TbIrSi3 (I4mm), Al substituting for Si (5-fold site), 1 in 15 by DFT (r2SCAN) => substitution energy 0.32 eV
tetragonal HgP2 (P4_32_12), (001) face, 9.8 Å film by PET-MAD-S 1.6 (machine-learned potential) => surface energy γ 0.41 J m⁻²